| Crystal | Symmetry | System | observed | Functional | Remark | Result |
|---|---|---|---|---|---|---|
| magnesium orthotellurate (Mg3TeO6) | #148 | - | - | r²SCAN | - | κL along the highest-κ direction at 300 K (r2SCAN, BTE) 8.38 W m⁻¹ K⁻¹ |
| BaZn2O3 | Cmc21 | - | - | HSE | - | calculated band gap 3.55 eV |
| Ag2AsS2(11-1) | #7 | - | - | r2SCAN+rVV10 | - | surface energy σ 0.51 J m-2 |
| NdScGe | #139 | - | - | r2SCAN, with independent particles | - | film k at 365 nm 1.95; real part of the film's complex refractive index at 365 nm 2.41 |
| rubidium tungstate (Rb2WO4) | #12 | temperature: 900, carriers: electrons, doping: 19 | - | r²SCAN | - | longitudinal modulus used as AMSET input 43 GPa |
| franklinite (zinc ferrite) | - | (100) surface plane | - | r2SCAN+U | may be polar | surface energy σ 1.53 J m-2 |
| Sc3CuGa2 | #164 | - | - | r²SCAN | - | density ρ 5.15 g cm⁻³; energy relative to the most stable decomposition products 32 meV per atom; cohesive energy (E_coh) 4.15 eV/atom; total DOS at the Fermi energy 0.56 per eV per atom |
| Zn2SiTe4 | I-4 | temperature: 300 | - | r2SCAN+rVV10 | - | κL along the highest-κ direction at 300 K (r2SCAN, BTE) 6.09 W m⁻¹ K⁻¹; average LTC at 300 K excluding isotope scattering, from r2SCAN Boltzmann transport calculations 5.62 W m⁻¹ K⁻¹; four-phonon scattering rate of heat-carrying phonons normalized to their total rate at 300 K (Boltzmann equation, r2SCAN functional) 8.0 %; Λ50 at 300 K (phonon BTE, r2SCAN) 71.1 nm; κph,a (300 K, r2SCAN BTE) 6.09 W m⁻¹ K⁻¹; lattice contribution to the thermal conductivity along b at 300 K (Boltzmann transport, r2SCAN meta-GGA) 6.09 W m⁻¹ K⁻¹ |
| sodium trititanate (Na2Ti3O7) | #11 | - | density = 3.507 g/cm³ | r²SCAN | - | density ρ 3.46 g cm⁻³; energy relative to the most stable decomposition products 8 meV per atom; cohesive energy (E_coh) 6.03 eV/atom |
| Na5Sn2 | #166 | - | - | the Boltzmann equation for a metal (on r2SCAN's electron-phonon coupling, with PBEsol's spin-orbit correction) | - | conduction-electron mean free path at 300 K calculated with r2SCAN plus any correction for spin-orbit interaction 10.9 nm; intrinsic (phonon-limited) resistivity ρe-ph at T = 300 K (r²SCAN plus SOC correction, if any) 34.84 μΩ cm; r2SCAN square-wire resistivity ρ (w = 8 nm, T = 300 K, any SOC correction included) 63.2 μΩ cm; Drude transport lifetime τtr at T = 300 K 17.9 fs; resistivity along the most resistive direction divided by that along the least resistive (r²SCAN, any spin-orbit correction included) 1.76; r2SCAN electron-phonon resistivity at 300 K in the lowest-resistivity direction, including any SOC correction 29.82 μΩ cm |
| yttrium carbodiimide (Y2(CN2)3) | #167 | - | - | r²SCAN | - | κL along the highest-κ direction at 300 K (r2SCAN, BTE) 3.92 W m⁻¹ K⁻¹ |
| scandium aluminate (ScAlO3) | #148 | - | - | DD-RSH-CAM | - | calculated band gap 8.11 eV |
| hexagonal magnesium boron nitride | - | - | - | evGW0 from r2SCAN | - | Eg^dir (evGW₀) 3.51 eV |
| Ba2AgScO4 | #123 | - | - | r²SCAN | - | κph,a (300 K, r2SCAN BTE) 3.80 W m⁻¹ K⁻¹; lattice contribution to the thermal conductivity along b at 300 K (Boltzmann transport, r2SCAN meta-GGA) 3.80 W m⁻¹ K⁻¹; c-axis lattice thermal conductivity at 300 K from the Boltzmann transport equation with r2SCAN 2.53 W m⁻¹ K⁻¹; Λ50 at 300 K (phonon BTE, r2SCAN) 10.9 nm; average LTC at 300 K excluding isotope scattering, from r2SCAN Boltzmann transport calculations 3.38 W m⁻¹ K⁻¹; four-phonon scattering rate of heat-carrying phonons normalized to their total rate at 300 K (Boltzmann equation, r2SCAN functional) 11.6 % |
| Zn3BeTe4 | #215 | - | - | r2SCAN+rVV10 | - | κph,a (300 K, r2SCAN BTE) 16.45 W m⁻¹ K⁻¹; lattice contribution to the thermal conductivity along b at 300 K (Boltzmann transport, r2SCAN meta-GGA) 16.45 W m⁻¹ K⁻¹; c-axis lattice thermal conductivity at 300 K from the Boltzmann transport equation with r2SCAN 16.45 W m⁻¹ K⁻¹; Λ50 at 300 K (phonon BTE, r2SCAN) 278.4 nm; average LTC at 300 K excluding isotope scattering, from r2SCAN Boltzmann transport calculations 17.30 W m⁻¹ K⁻¹; four-phonon scattering rate of heat-carrying phonons normalized to their total rate at 300 K (Boltzmann equation, r2SCAN functional) 15.3 % |
| ordered Mg0.25Cd0.25Zn0.5S | #7 | - | - | r²SCAN | - | bulk elastic modulus 68 GPa |
| AgZnGaTe3 | #8 | - | - | TASK | - | calculated difference between the minimum direct gap and the fundamental gap with the TASK functional 0.00 eV |
| CsCl-type CaTl | #221 | - | - | r2SCAN+rVV10 | - | density ρ 7.23 g cm⁻³; energy relative to the most stable decomposition products -71 meV per atom; cohesive energy (E_coh) 2.82 eV/atom; total DOS at the Fermi energy 0.43 per eV per atom |
| NdPdBr | #164 | - | - | r2SCAN+rVV10 | - | κph,a (300 K, r2SCAN BTE) 1.91 W m⁻¹ K⁻¹; lattice contribution to the thermal conductivity along b at 300 K (Boltzmann transport, r2SCAN meta-GGA) 1.91 W m⁻¹ K⁻¹; c-axis lattice thermal conductivity at 300 K from the Boltzmann transport equation with r2SCAN 0.56 W m⁻¹ K⁻¹; Λ50 at 300 K (phonon BTE, r2SCAN) 9.9 nm; average LTC at 300 K excluding isotope scattering, from r2SCAN Boltzmann transport calculations 1.46 W m⁻¹ K⁻¹; four-phonon scattering rate of heat-carrying phonons normalized to their total rate at 300 K (Boltzmann equation, r2SCAN functional) 10.0 % |
| Sr2Cu2In | #71 | - | - | r²SCAN | - | density ρ 5.43 g cm⁻³; energy relative to the most stable decomposition products 51 meV per atom; cohesive energy (E_coh) 2.97 eV/atom; total DOS at the Fermi energy 0.50 per eV per atom |
| Y3PtO | #63 | - | - | HSE | - | calculated band gap 0.00 eV |
| Li2Pd2Ge | #166 | - | - | r²SCAN | - | formation energy per atom -0.54 eV/atom |
| Ti10Sn3Sb3 | P-62m | (10-12) surface | - | r2SCAN+rVV10 | - | workfunction 4.18 eV |
| Ir11Zn6B5 | #25 | - | - | r²SCAN | - | inverse absorption coefficient α⁻¹ at 30.4 nm from time-dependent density functional theory 12.6 nm; inverse absorption coefficient α⁻¹ at 58.4 nm from time-dependent density functional theory 5.9 nm; R(30.4 nm) from TDDFT 1.99 %; R(58.4 nm) from TDDFT 21.3 % |